DFT results

We ran PBEsol on the point defect Bi$_{\mathrm{Ti}}$ in TiAu$_{2}$ (space group I4/mmm) (1/9 substitution) and found that its DOS within ~0.4 eV of E$_{F}$ is 0.632 states/eV per atom, its spin polarization near the Fermi level is 20.31 %, its net spin magnetisation per cell is 2.53 Bohr magnetons and its largest on-site spin moment is 0.341 Bohr magnetons.
When Hf$_{2}$Mn$_{3}$Ge (space group P6$_{3}$/mmc) is calculated with PBEsol, the DOS within ~0.4 eV of E$_{F}$ is 1.084 states/eV per atom, the spin polarization near the Fermi level is 27.78 % and the largest on-site spin moment is 0.411 Bohr magnetons.
We ran r²SCAN on the point defect V$_{\mathrm{Hf}}^{×}$ in Hf$_{2}$Zr$_{3}$N$_{5}$ (space group I4/mmm) (50-atom supercell) and found that its DOS within ~0.4 eV of E$_{F}$ is 0.259 states/eV per atom.
We ran r²SCAN+D3(BJ)-ATM on the point defect V$_{\mathrm{C}}^{×}$ (next to 3 Hf and 3 Ta) in Hf$_{5}$Ta$_{2}$C$_{7}$ (space group P$\bar{1}$) (28-atom supercell) and found that its DOS within ~0.4 eV of E$_{F}$ is 0.205 states/eV per atom.
We ran r²SCAN+rVV10 on the point defect Ge$_{\mathrm{Sc}}$ in rock-salt ScSe (1/16 substitution) and found that its DOS within ~0.4 eV of E$_{F}$ is 0.586 states/eV per atom.
We ran GFN1-xTB (tight binding) on the point defect S$_{\mathrm{Se}}$ (site 1 of 4) in Ti$_{2}$NbMoSe$_{8}$ (space group P1) (1/32 substitution) and found that its DOS within ~0.4 eV of E$_{F}$ is 0.938 states/eV per atom.
We ran HISS on the point defect Hf$_{\mathrm{i}}^{×}$ in Hf$_{2}$Ti$_{4}$In$_{2}$C (space group I4/mmm) (36-atom supercell) and found that its DOS within ~0.4 eV of E$_{F}$ is 0.534 states/eV per atom.
When the point defect As$_{\mathrm{Sb}}$ in Y$_{5}$Sb$_{3}$ (space group P6$_{3}$/mcm) (1/12 substitution) is calculated with HSE06, the DOS within ~0.4 eV of E$_{F}$ is 0.613 states/eV per atom.
We ran HSE06 on the point defect Cl$_{\mathrm{Se}}$ (site 1 of 2) in Pd$_{3}$CuSe$_{6}$ (space group R3) (1/24 substitution) and found that its DOS within ~0.4 eV of E$_{F}$ is 0.312 states/eV per atom.
We ran HSE06 on the point defect V$_{\mathrm{Mo}}^{×}$ (site 1 of 5) in TaWMo$_{14}$ (space group P4/mmm) (32-atom supercell) and found that its DOS within ~0.4 eV of E$_{F}$ is 0.468 states/eV per atom.
We ran vdW-DF2 on the point defect Sr$_{\mathrm{La}}$ (site 2 of 2) in La$_{6}$IrCoPt$_{2}$ (space group R3) (1/24 substitution) and found that its DOS within ~0.4 eV of E$_{F}$ is 0.801 states/eV per atom.
We ran r²SCAN+D3(BJ)-ATM+SOC on the point defect Sn$_{\mathrm{Ge}}$ in Zr$_{5}$Ge$_{3}$ (space group P6$_{3}$/mcm) (1/12 substitution) and found that its DOS within ~0.4 eV of E$_{F}$ is 0.507 states/eV per atom.
When the point defect Ti$_{\mathrm{Hf}}$ in ScHfN$_{2}$ (space group P4/mmm) (1/8 substitution) is calculated with HSE06, the DOS within ~0.4 eV of E$_{F}$ is 0.192 states/eV per atom.
We ran PBEsol on MnFePt$_{2}$Ni$_{7}$ (space group Cm) and found that its DOS within ~0.4 eV of E$_{F}$ is 1.289 states/eV per atom, its spin polarization near the Fermi level is -28.68 %, its largest on-site spin moment is 3.135 Bohr magnetons and its excess enthalpy over a mechanical mixture of C2/m Mn$_{2}$Pt$_{2}$Ni$_{7}$ and C2/m Fe$_{2}$Pt$_{2}$Ni$_{7}$ is 2.579 meV atom⁻¹.
We ran r²SCAN on V15Mn (space group Cmmm) and found that its DOS within ~0.4 eV of E$_{F}$ is 1.439 states/eV per atom.
When the point defect Si$_{\mathrm{Al}}$ in MnCu$_{2}$Al Heusler alloy (space group Fm$\bar{3}$m) (Si doping level: 25%) is calculated with r²SCAN+rVV10, the DOS within ~0.4 eV of E$_{F}$ is 0.285 states/eV per atom, the net spin magnetisation per cell is 15.09 Bohr magnetons and the largest on-site spin moment is 3.876 Bohr magnetons.